Na2CeYSe4 (C2/m)
functional: SevenNet-0+D3(BJ) (machine-learned potential)
mean atomic volume: 25.6 Å³/atom

B1 ZrC(110) slab, d$_{slab}$ = 9.9 Å
functional: GGA-PBEsol
surface energy σ: 3.53 J m-2
lab value: ZrC (Fm-3m): mean surface energy = 0.9 J/m²

In3Al4GaAs8 (Amm2)
functional: HSE03
computed VBM–CBM gap: 1.65 eV

Si$_2$CGe(11-20) slab (P3m1), d$_{slab}$ = 5.1 Å
functional: WC
computed VBM–CBM gap: 0.00 eV

PbTiSb2 (R3m)
functional: GGA-PBE
unit cell dimension a: 4.633 Å
cell parameter along the c axis: 23.66 Å

PbCdSSe (R3m)
functional: PET-MAD-S 1.6 (machine-learned potential)
formation enthalpy: -0.66 eV/atom

ordered In$_{0.8}$Ga$_{0.2}$As$_{0.8}$Sb$_{0.2}$(11-20) slab (R3m), d$_{slab}$ = 4.3 Å
functional: LAK
computed VBM–CBM gap: 1.72 eV

SnSi5Ge6 (Pmm2), Sb substituting for Ge (site 4 of 4), 1 in 12
functional: r²SCAN
remark: doubtful: it includes the strain energy of another functional's geometry
energy of substitution: 0.91 eV

strontianite (SrCO$_3$) (Pnma), (001) slab, d$_{slab}$ = 4.2 Å
functional: GGA-PBEsol
average nearest-neighbour interatomic distance: 1.527 Å
extent of the slab's atomic coordinates along the surface normal: 3.789 Å
minimum distance between any two atoms: 1.295 Å

Al$_2$NP(11-20) slab (P3m1), d$_{slab}$ = 3.5 Å
functional: GGA-PBE
remark: doubtful
surface energy σ: 0.37 J m-2

Ge$_2$Sb$_2$Te$_5$(010) slab (Cm), d$_{slab}$ = 12.0 Å
functional: DFT-LDA
ionization energy: 4.79 eV

α-LiAlO$_2$(11-20) slab, d$_{slab}$ = 5.7 Å
functional: PBE+D3(BJ)
computed min. direct gap: 3.516 eV